DFT results

We ran r²SCAN+U on Ac2CoMnO6 [C2/m] and found that its spin-spiral stabilization energy relative to the most stable collinear configuration is 0.0 meV per magnetic atom, its spin-spiral twist rate q is 0 ° per nm, its spin-spiral turn angle between the closest neighbors that turn, measured from collinear alignment is 0.00 ° and its share of the cost of twisting the spins removed by exchange frustration is 25 %.

When ZnCo2MnO4 [Pmn2_1] is calculated with r²SCAN+U+rVV10, the spin-spiral stabilization energy relative to the most stable collinear configuration is 0.3 meV per magnetic atom.

When layered LiCrO2 [R-3m] is calculated with r²SCAN+U, the spin-spiral stabilization energy relative to the most stable collinear configuration is 0.9 meV per magnetic atom, the spin-spiral twist rate q is 410 ° per nm, the modulation period of the spiral spin structure is 9 angstrom and the spin-spiral turn angle between the closest neighbors that turn, measured from collinear alignment is 61 °.